Q: What does DFT (r2SCAN) give for Li2PdGe2 (space group I41/amd)?
A: The theoretical band gap is 0.00 eV.